DFT results

crystal	system	method	remark	result
MeSH adsorbed on dried amorphous SiO2, with strained, exposed Si and 1.4 free OH per nm²	molecularly adsorbed at 0.69 per nm²	RPBE-D3//r2SCAN+rVV10	the same calculation in r2SCAN+rVV10 missed its lab check; one small patch, and a learned potential made the glass; the surface is metastable, as it has a lower form	adsorption energy, defined as E(adsorbate/surface) − E(surface) − E(free adsorbate) -0.87 eV
process HF + GeH(OH)(SiH3)2 → H2 + GeF(OH)(SiH3)2 in the aqueous phase	purely implicit solvation in pure water, undissociated molecules at 1 M	ωB97M-V/SMD//B3LYP-D4	checked against only a few measurements; the continuum hydrates HF too weakly	ΔG at 25 °C -47.1 kJ mol⁻¹; ΔE_elec of reaction -43.3 kJ mol⁻¹
a-SiOC (9 at.% C, H-free, Si42C10O64 supercell)	reaction Si-O + NH3 → Si-NH2 + H-O of one molecule with one Si-O bond, TS, one representative site with initial d(Si–O) = 1.61 Å and ∠Si–O–Si = 129°, attacked Si neighbors 4 O, leaving O neighbors 2 Si	r2SCAN+rVV10	the glass is a bond-switching model; the attacked bond doesn't fully break	partial-Hessian imaginary frequency (remaining host atoms fixed) 258 1/cm; distance between the attacked Si and the leaving O 2.09 Å; r(Si_attacked–N_molecule) 1.80 Å; separation of the migrating hydrogen from the molecule-derived nitrogen 1.46 Å; separation between the departing oxygen and the hydrogen being transferred 1.08 Å
the reaction Mo(C6H6)2(g) + 6 N2H4(g) → Mo(s) + 12 HCN(g) + 12 H2(g)	-	rev-vdW-DF2	this method missed its lab check, putting depositions too far uphill	reaction energy (electronic) 12.93 eV; ΔrG at 200 °C, pi = 1 bar for every gas -2.21 eV; ΔrG at 300 °C, pi = 1 bar for every gas -4.66 eV; ΔrG at 400 °C, pi = 1 bar for every gas -7.14 eV